First-principles data

compound, space group, system, functional, remark, result
InGa₃Sb₄, Pmm2, same cell size and shape as InAl₃Sb₄, GGA-PBE, -, mean NN distance 2.715 Å; Ga-site bond length averaged over the 4 nearest neighbours 2.707 Å
Cd₃Zn₃Se₂Te₄, P3m1, "uniaxial strain ∥ [11̄00]: +3%, transverse dimensions constant", GGA-PBE, -, mean NN distance 2.662 Å; d_min(Te–first shell) 2.674 Å; distance from Te to its farthest first-shell neighbor 2.865 Å
Tl₂SeBr₆, Fm3̄m, same cell size and shape as K₂SeBr₆, r²SCAN, -, mean NN distance 2.832 Å; Tl-site bond length averaged over the 12 nearest neighbours 3.709 Å
L21 Co₂MnGa, -, "uniaxial strain ∥ [110]: +1.5%, transverse dimensions constant", GGA-PBE, -, mean NN distance 2.475 Å; d_min(Ga–first shell) 2.476 Å; distance from Ga to its farthest first-shell neighbor 2.499 Å
LuTaN2F2, P-4m2, -, GGA-PBE, doubtful, mean NN distance 2.068 Å; Lu-site bond length averaged over the 4 nearest neighbours 2.082 Å
Ga₂AlN₃, Cm, "(001) in-plane biaxial strain of +1.5%, no out-of-plane cell relaxation", GGA-PBEsol, -, mean NN distance 1.934 Å; d_min(Ga–first shell) 1.947 Å; distance from Ga to its farthest first-shell neighbor 1.988 Å
PbTiO₃, R32, same cell size and shape as PbSnO₃, GGA-PBE, -, mean NN distance 2.121 Å; Ti-site bond length averaged over the 6 nearest neighbours 2.070 Å
Y₃Sc₂InN₆, P3m1, "(0001) in-plane biaxial strain of +1%, no out-of-plane cell relaxation", GGA-PBE, -, mean NN distance 2.371 Å; d_min(Y–first shell) 2.403 Å; distance from Y to its farthest first-shell neighbor 2.446 Å
Hf₂Zr₃O₁₀, I4/mmm, "(001) in-plane biaxial strain of -1.5%, no out-of-plane cell relaxation", GGA-PBE, -, mean NN distance 2.183 Å; d_min(Hf–first shell) 2.179 Å; distance from Hf to its farthest first-shell neighbor 2.179 Å
AgCuZrS₃, Cmcm, same cell size and shape as KCuZrS₃, GGA-PBE, -, mean NN distance 2.416 Å; Ag-site bond length averaged over the 13 nearest neighbours 3.515 Å
Hf2Sn2PtS10, P3m1, on the lattice of Hf2Sn2PtSe10, rev-vdW-DF2, -, mean NN distance 2.576 Å; S-site bond length averaged over the 3 nearest neighbours 2.576 Å
Co3Mn, Pm-3m, "+1% biaxial strain in the (001) plane, other dimensions held", GGA-PBEsol, doubtful, mean NN distance 2.434 Å; d_min(Mn–first shell) 2.434 Å; distance from Mn to its farthest first-shell neighbor 2.446 Å
CoCl3, P3212, on the lattice of CrCl3, rVV10, -, mean NN distance 2.297 Å; Co-site bond length averaged over the 6 nearest neighbours 2.298 Å
HfSn₃O₈, C2/m, same cell size and shape as HfTi₃O₈, GGA-PBE, -, mean NN distance 2.017 Å; Sn-site bond length averaged over the 6 nearest neighbours 2.020 Å
BaLaBiCl₈, C2, "uniaxial strain ∥ [010]: +2%, transverse dimensions constant", GGA-PBEsol, -, mean NN distance 2.875 Å; d_min(La–first shell) 2.847 Å; distance from La to its farthest first-shell neighbor 2.915 Å
TiSi3O8, R3m, +2.25% shear strain between [0001] and [1-100], LDA, -, mean NN distance 1.622 Å; d_min(Si–first shell) 1.598 Å; distance from Si to its farthest first-shell neighbor 1.627 Å
LiFeNbO₄, Imma, sheared by +1.5% between the [100] and [010] axes, GGA-PBE, -, mean NN distance 2.021 Å; d_min(O–first shell) 1.991 Å; distance from O to its farthest first-shell neighbor 2.212 Å
PdPtGeSi, Pm, "(001) in-plane biaxial strain of +2%, no out-of-plane cell relaxation", GGA-PBEsol, -, mean NN distance 2.462 Å; d_min(Pt–first shell) 2.429 Å; distance from Pt to its farthest first-shell neighbor 2.994 Å
WZrSi₂O₈, Pm, same cell size and shape as WGeSi₂O₈, GGA-PBE, -, mean NN distance 1.820 Å; Zr-site bond length averaged over the 6 nearest neighbours 2.065 Å
Hf₃Ge₂, P4/mbm, "uniaxial strain ∥ [110]: +3.6%, transverse dimensions constant", r²SCAN, -, mean NN distance 2.744 Å; d_min(Hf–first shell) 2.735 Å; distance from Hf to its farthest first-shell neighbor 2.880 Å
ZrSSe, -, 2D sheet, LDA, -, mean NN distance 2.561 Å; separation of the outermost nuclei along the surface normal 3.197 Å; a-axis length 3.656 Å; unit cell dimension b 6.326 Å; Zr-site bond length averaged over the 6 nearest neighbours 2.593 Å
ZrC, Fm3̄m, same cell size and shape as TaC, GGA-PBE, -, mean NN distance 2.239 Å; Zr-site bond length averaged over the 6 nearest neighbours 2.239 Å
Ga₂SSeTe, -, 2D sheet, GGA-PBE, -, mean NN distance 2.567 Å; separation of the outermost nuclei along the surface normal 6.508 Å; a-axis length 3.747 Å; average distance from the Ga site to its first coordination shell 2.638 Å
HfZrO₄, Pc, "(001) in-plane biaxial strain of +3%, no out-of-plane cell relaxation", GGA-PBE, -, mean NN distance 2.112 Å; d_min(Zr–first shell) 2.091 Å; distance from Zr to its farthest first-shell neighbor 2.417 Å
h-BN, P6₃/mmc, "uniaxial strain ∥ [11̄00]: +3%, transverse dimensions constant", rev-vdW-DF2, -, mean NN distance 1.465 Å; d_min(B–first shell) 1.465 Å; distance from B to its farthest first-shell neighbor 1.487 Å
Y₂Sc₃N₅, C2/m, "uniaxial strain ∥ [100]: +3%, transverse dimensions constant", GGA-PBEsol, -, mean NN distance 2.255 Å; d_min(Y–first shell) 2.344 Å; distance from Y to its farthest first-shell neighbor 2.434 Å
Ti₃WC₄, Pm3̄m, same cell size and shape as V₃WC₄, GGA-PBEsol, -, mean NN distance 2.094 Å; Ti-site bond length averaged over the 6 nearest neighbours 2.094 Å
GaAlSb₂, Cm, sheared by +1.12% between the [100] and [010] axes, r²SCAN, -, mean NN distance 2.802 Å; d_min(Sb–first shell) 2.784 Å; distance from Sb to its farthest first-shell neighbor 3.488 Å
Na₂ZnBr₄, Pnma, "(001) in-plane biaxial strain of +1.6%, no out-of-plane cell relaxation", GGA-PBEsol, -, mean NN distance 2.564 Å; d_min(Na–first shell) 2.942 Å; distance from Na to its farthest first-shell neighbor 3.029 Å
CdO, -, "2D sheet, -1.2% in-plane biaxial strain", GGA-PBE, -, mean NN distance 2.231 Å; separation of the outermost nuclei along the surface normal 0.569 Å; d_min(Cd–first shell) 2.231 Å; distance from Cd to its farthest first-shell neighbor 2.231 Å
C14 TiFe₂, -, "uniaxial strain ∥ [0001]: +3.6%, transverse dimensions constant", GGA-PBE, doubtful, mean NN distance 2.515 Å; d_min(Fe–first shell) 2.351 Å; distance from Fe to its farthest first-shell neighbor 2.444 Å
Ge, -, 2D sheet, GGA-PBEsol, -, mean NN distance 2.343 Å; separation of the outermost nuclei along the surface normal 0.000 Å; a-axis length 4.058 Å; Ge-site bond length averaged over the 3 nearest neighbours 2.343 Å